DFT (r2SCAN) gives the Ti(Zn) defect in cubic ordered ZnSe0.25S0.75 (P-43m) (an ordered alloy) a d_min(Ti–S), q = +1 of 2.38 angstrom, an off-center displacement of Ti (charge state +1) of 0.05 angstrom, a d_min(Ti–S), q = 0 of 2.46 angstrom and an off-center displacement of Ti (charge state 0) of 0.04 angstrom.